* second transition state in the aqueous cleavage of the Si-Si bond of Si(NH2)3-SiH3 (a cluster model of silicon-rich nitride) by OH⁻, 3 further explicit waters, etchant at 1 mol/L, associative path; at this point: Si-Si breaks: B3LYP-D4/C-PCM Si-Si distance (bond to the leaving group) 2.911 Å, magnitude of the imaginary frequency 120 cm-1